Simulation summary

| Formula | Functional | Remark | ΔH_rxn(298 K) [eV] |
|---|---|---|---|
| RuO₄(g) = Ru(s) + 2 O₂(g) | CCSD(T) with measured sublimation enthalpies | - | 2.19 |
| overall ALD reaction Mo(PF₃)₆(g) + 12 NH₃(g) → Mo(s) + 6 N₂(g) + 6 PH₃(g) + 18 HF(g) | ωB97M(2) with measured sublimation enthalpies | the same calculation in ωB97M-V missed its lab check | 17.62 |
| reaction RhCp(CO)2(g) + 5/2 O3(g) → Rh(s) + 3/4 CpH(g) + CO2(g) + 9/4 CO(g) + 5/2 O2(g) + 1/4 H2O(g) | ωB97M-V with measured sublimation enthalpies | this method missed its lab check | -9.68 |